DFT-PBEsol gives BiCrVTi5 (space group No. 25) a formation energy of 0.03 eV per atom.

DFT-r2SCAN predicts that Ta2Hf3Mg2N8H2 (space group No. 166) has a compression modulus of 122 GPa.

PBEsol+DMFT at 600 K predicts that YGeRuO6 (space group No. 149) (double counting: following, bands: pbesol, kelvin: 600) has a magnetic-ion contribution to the states at the poorer edge of the DMFT gap (0 if there is no gap or a wide band sets it) of 51 %.

DFT-r2SCAN gives ZnCrNb2B4 (space group No. 47) a crystallographic density Dx of 6.92 g/cc, an E_hull (compound itself excluded from the hull) of 170 meV/atom, a cohesive energy (E_coh) of 5.77 eV per atom and an electronic density of states at the Fermi level N(EF) of 0.38 per eV per atom.

r²SCAN+U+rVV10 predicts that the (11-20) facet of MoCu2O4 (space group No. 148) has a surface formation energy of 0.55 J/m2.

DFT-HSE06 gives CaB2H8 (space group No. 70) a computed Eg (direct) of 4.45 eV.

DFT-r2SCAN gives VRe2Mn (space group Fm-3m) a maximum local magnetic moment of 2.82 μB, a magnetization of 0.47 T, an abs((N_↑ − N_↓)/(N_↑ + N_↓)) at EF of 44 % and a ferromagnetic stabilization energy relative to the lowest competing magnetic order of 34 meV per magnetic atom.

AFQMC on cohesion (with the RPA's size correction) gives ZrBaN2 (space group No. 129) a cohesive energy from auxiliary-field quantum Monte Carlo of 5.87 eV per atom and a fraction of the cohesive energy due to electron correlation of 43 %.

DFT-HSE06 gives Tc2Y2O7 (space group No. 227) a computed energy gap of 2.89 eV.

DFT-r2SCAN predicts that IrSr2O5 (space group No. 14) has a compression modulus of 99 GPa.

DFT-r2SCAN gives boron trioxide (space group No. 9) a crystallographic density Dx of 3.27 g/cc, an E_hull (compound itself excluded from the hull) of 114 meV/atom and a cohesive energy (E_coh) of 6.61 eV per atom. Experiment gives B2O3 (amorphous) a density of 1.8 g/cm³. Experiment gives B2O3 (phase not stated) a cohesive energy of 3145.7 kJ/mol (298 K, enthalpy of atomisation at 298.15 K).

PBEsol+DMFT at 600 K with a fixed double counting, paramagnetic gives SnTi3 (space group No. 223) (double counting: fixed, bands: pbesol, kelvin: 600) a PM-state E_gap (DMFT) of 0.0 eV, a DMFT mass enhancement 1/Z of 1.38, a γ_DMFT per f.u. of 22.0 mJ/(mol K²), a largest persistent on-site moment along one axis in the paramagnetic DMFT solution of 0.37 μB and a largest DMFT instantaneous on-site magnetic moment (z component) of 1.70 μB.

DFT-HSE06 predicts that Li4NbO5 (space group P-1) has a computed Eg (direct) of 2.29 eV and an E_hull (compound itself excluded from the hull) of 122 meV/atom.

r²SCAN+U gives Os3Ti4CrSr6K2O24 (space group No. 166) a shear elastic modulus of 113 GPa and a Young's modulus E of 283 GPa.

DD-r²SCANH predicts that C2S (space group No. 123) has an offset of the lowest direct gap above the band gap computed with DD-r²SCANH of 0.65 eV.

DFT-r2SCAN gives TaMg3O5 (space group No. 1) a crystallographic density Dx of 5.95 g/cc and an E_hull (compound itself excluded from the hull) of 66 meV/atom.